Computed values

Q: What does ωB97X-D3(BJ) give for the gas-phase oxygen transfer WCp2 + N2O → WOCp2 + N2?
A: The W partial charge in the first reactant (Hirshfeld scheme) is 0.20 e, the reacting N-O bond distance in reactant 2 is 1.18 angstrom, the BO_Mayer(N–O) of the reacting bond in reactant 2 is 1.74 and the net atomic charge of the reacting N in reactant 2 by Hirshfeld partitioning is 0.22 e.

Q: What does r²SCAN ΔSCF on HSE06 geometries give for a Si atom (bonded to 1 O at 1.61 Å and 3 Si at 2.33 to 2.35 Å; bonded to the added O; 7.5 Å into the Si from the Si/SiO2 interface at the channel's upper face) at interstitial O (charge 0; 6.5 Å into the Si from the Si/SiO2 interface at the channel's upper face) in a stack of HfO₂/SiO₂ gate stack on Si(001) (remark: atoms' shifts narrowly missed their lab check; one small model of the interface; the frozen core made Si's shifts 12% too large in test molecules)?
A: The Si 2p core-level shift relative to the same atom in the defect-free structure is 0.57 eV.

Task: estimate the transition-state theory on HSE06-D3(BJ)//r²SCAN+rVV10 with a ωB97M-V cluster correction result for the etch step (*Ge)(*GeH)2Ge• + SF4(g) → (*Ge)(*GeH)2GeF + SF3(g) (the dangling bond taking F from SF4) on Ge(110), with one H on each top Ge atom (1.36 nm² cell) (remark: r2SCAN+rVV10 missed its lab check on barriers; semilocal DFT tends to lower or remove radicals' barriers).
Answer: common logarithm of the rate in s⁻¹ per empty site for crossing the barrier from the gas at 1 Torr and 25 °C -5.0, common logarithm of the rate in s⁻¹ per empty site for crossing the barrier from the gas at 1 Torr and 250 °C -2.1, common logarithm of the rate in s⁻¹ per empty site for crossing the barrier from the gas at 1 Torr and 600 °C -0.3, log₁₀[k(25 °C)/s⁻¹] for reaction from the adsorbed complex 4.4 and log₁₀[k(250 °C)/s⁻¹] for reaction from the adsorbed complex 8.0

Q: What does r²SCAN+rVV10 give for initially bare Si(111), with adatoms and rest atoms (2×2), after adsorbing 11.7 Br per nm² (1.53 nm² cell) (remark: a rebuilt layer, which a real surface needn't reach; this coverage is unstable against its neighbours, or a lower structure was missed; this method missed its lab check on level shifts)?
A: The vacuum-referenced VBM of the slab's upper half is -5.83 eV and the local LUMO energy in the slab's upper half (vacuum level as zero) is -4.68 eV.

Task: estimate the RPBE//rev-vdW-DF2 result for HCHO* → CH₂* + O* on Mo(110) precovered with 10.7 O/nm² (1.12 nm² of surface per periodic cell) (remark: the layer has a lower arrangement that the search missed).
Answer: activation barrier relative to the adsorbed reactant 0.96 eV and TS energy shift, covered minus clean surface, gas-referenced 0.98 eV

Task: estimate the PBEsol result for PdSi (Pnma) (MnP-type structure, axes b < a < c, in tension along [001], other stresses relaxed).
Answer: true tensile stress at 1% strain 1.26 GPa, true tensile stress at 2.5% strain 3.01 GPa, true tensile stress at 5% strain 5.17 GPa, true tensile stress at 7.5% strain 7.86 GPa, true tensile stress at 10% strain 9.89 GPa and true tensile stress at 12.5% strain 11.3 GPa

Q: What does DD-r²SCAN give for a nearest-neighbor Vac(O)–La(Al) pair in corundum (Al₂O₃) (overall spin moment 0 μB when the defect charge is +2, 1 μB when it is +1, metastable arrangement when it is +1)?
A: The mass-weighted atomic displacement between the relaxed +2 and +1 charge states is 1.88 amu^½ Å and the largest atomic displacement between the +2 and +1 charge states is 0.20 angstrom.

Q: What does r²SCAN + T-matrix and Boltzmann transport give for W on In's site in ZnInGaO4 (R3m) (ordered model, charge +2, 1 unpaired electron, no free-carrier scattering, 1e20 defects/cm³) (remark: this method missed its lab check on dopants that give free carriers; the defect's scattering is probably a little low; leaves out scattering by the defect's spin or reorientation; the change in the bonds probably reaches beyond the atoms calculated; the real, disordered material conducts heat much less well)?
A: The average inverse relaxation time for phonon-defect scattering at 0.5 THz is 0.056 ns⁻¹, the average inverse relaxation time for phonon-defect scattering at 1 THz is 1.0 ns⁻¹, the average inverse relaxation time for phonon-defect scattering at 1.5 THz is 9.2 ns⁻¹, the average inverse relaxation time for phonon-defect scattering at 2 THz is 93 ns⁻¹, the average inverse relaxation time for phonon-defect scattering at 3 THz is 68 ns⁻¹ and the average inverse relaxation time for phonon-defect scattering at 4 THz is 100 ns⁻¹.

Q: What does CCSD(T)//ωB97X-D3(BJ) give for the gas-phase dissociative electron attachment e⁻ + GaMe2(NC4H8) → GaMe(NC4H8)⁻ + CH3 (ligand: pyrrolidino) (remark: not checked against measurements)?
A: The 0 K thermochemical limit for the reaction is 1.97 eV.

Task: estimate the r²SCAN+rVV10 result for single layer Pb₂SSe of SnS type (upper: Pb and S, lower: Pb and Se) (concerted switching of the whole cell at fixed lattice vectors, s the path length through all atomic coordinates) (remark: not checked against measurements).
Answer: armchair-direction polar displacement of the metals at reaction coordinate s = 0.05 Å 0.10 angstrom, armchair-direction polar displacement of the metals at reaction coordinate s = 0.1 Å 0.08 angstrom, armchair-direction polar displacement of the metals at reaction coordinate s = 0.15 Å 0.05 angstrom, armchair-direction polar displacement of the metals at reaction coordinate s = 0.2 Å 0.01 angstrom, armchair-direction polar displacement of the metals at reaction coordinate s = 0.26 Å -0.04 angstrom and armchair-direction polar displacement of the metals at reaction coordinate s = 0.29 Å -0.06 angstrom

Task: estimate the r2SCAN result for a nearest-neighbor Ga(Zr)–C(O) pair in m-ZrO₂ (charge +3, at a 3-fold site of O, C1 symmetry, local vibrational mode: the 3rd highest of 3, mainly a stretch of Ga-C) (remark: may lie within the host's longitudinal optical band).
Answer: fraction of the mode's kinetic energy on an O atom 1.27 Å from the defect's C (larger fraction of 2 such atoms) 0.38, proportion of the vibrational mode's kinetic energy carried by an O neighbour 1.27 Å away from the C of the defect (lesser share of 2 such neighbours) 0.31, fraction of the mode's kinetic energy localized on the defect's C atom 0.27 and fractional contribution to the mode kinetic energy from a Ga neighbour 1.92 Å away from the C of the defect 0.02

Task: estimate the HSE06 result for interstitial O near the interface of amorphous HfO2 on amorphous InGaZn4O7 (0.5 Å into the amorphous InGaZn4O7 from interface 1, bonded to 1 Ga + 1 In + 2 Zn at charge 0, bonded to 1 Ga + 1 In + 2 Zn at charge -2, Fermi level at the VBM of amorphous InGaZn4O7, against O2 molecules) (remark: one site in one model; includes a wider rearrangement of the stack; the defect moves or rebonds away from this site; not checked against measurements).
Answer: defect formation energy in charge state 0 0.48 eV, defect formation energy in charge state -1 2.68 eV and defect formation energy in charge state -2 4.32 eV